Calculated properties

m-HfO2, Li_i–Sn_Hf pair, net spin 0 μB at charge +1 and 1 μB at charge 0 by DD-r2SCAN (remark: one charge is never the lowest (negative U); such values missed their lab check) → vertical photoionization energy for electron emission from charge state 0 2.97 eV
alpha-Al2O3 [R-3c], C on O's site next to Ga on Al's site, charge +2 by DFT (r2SCAN) → Bader charge on a single O atom at 2.6 Å from the defect centre -1.61 e, Bader charge on a single O atom at 2.7 Å from the defect centre -1.67 e, Bader charge on a single Al atom at 3.2 Å from the defect centre 2.52 e, average Bader charge of 2 O atoms 3.2 Å from the defect center -1.69 e, Bader charge on a single O atom at 3.3 Å from the defect centre -1.60 e, Bader charge on a single O atom at 4.1 Å from the defect centre -1.68 e
ordered Hf0.5Zr0.5O2 [P-1], In_Zr, an ordered alloy by hybrid DFT (HSE06) (remark: a charge may not be stable; the host's gap may be too narrow; not checked against measurements) → charge-state transition level (+1/-1) referenced to the VBM 0.91 eV
amorphous In-Ga-O with In:Ga = 1:2, O atom (bonded to 1 In and 2 Ga; 3.13 Å from the defect) at an O vacancy (charge +2; the missing O was bonded to 2 In and 1 Ga; nearest metals Ga at 2.1 Å, In at 2.2 Å, In at 2.4 Å, Ga at 2.9 Å and Ga at 3.4 Å) by LAK on r2SCAN geometries (remark: such values missed their lab check; a learned potential made the glass) → ¹⁷O QCC (C_Q) 4.39 MHz
the reaction HCl* → Cl* + H* on Si-terminated CoSi2(111) precovered with 9.9 Cl per nm², 1.12 nm² cell by r2SCAN+rVV10//rev-vdW-DF2 (remark: the same calculation in rev-vdW-DF2 missed its lab check on clean surfaces' barriers; the surface itself rearranges; the layer rearranges into a lower form than its reference; the layer has a lower arrangement that the search missed; counts from the reactant's rearranged layer; may include a further rebuilding of the surface) → E_TS − E_IS, with the adsorbed reactant as initial state 1.18 eV
pristine Ru(0001), C atom (bonded to O and Co) of intact adsorbed Co(CO)3(NO), coverage 0.99 per nm² by r2SCAN on r2SCAN+rVV10 geometries (remark: partly dissociated, with a bond stretched by over 18%) → Bader charge on C in the ground state 1.00 e, atoms-in-molecules (AIM) charge on C with the core vacancy present and its charge counted 0.38 e, Bader electron gain ΔN of the adsorbate in response to core ionization (overestimates the transferred charge) 0.93
4H-SiC, F_i–Mg_Si pair, on the hexagonal site of Si, net spin 1 μB at charge -2 and 0 μB at charge -3 by HISS (remark: one charge is never the lowest (negative U); the pair isn't bound at some charges; such barriers missed their lab check, and real ones can be far lower) → classical e⁻ capture barrier (CCD curve crossing, q_initial = -2) 0.04 eV, Marcus electron-capture barrier, q = -2 0.06 eV, Marcus hole-capture barrier, q = -3 0.95 eV
structurally distorted (100)-oriented cubic TaN with a bare surface, W atom (in C12H30N4W; bonded to 4 N, and to N of the surface) of reacted W(NtBu)2(NMe2)2 (split into C10H24N3W (on N and Ta) and C2H6N (on Ta)), coverage 0.65 per nm² by r2SCAN+rVV10 (remark: the thin slab distorts; the surface is metastable, as it has a lower form; other products may be lower) → shortest W-N bond distance 1.98 Å, largest bond length d(W–N) 2.54 Å, bond length between adsorbate W and surface N 2.22 Å, vertical position with respect to the top non-H surface atom prior to adsorption 1.6 Å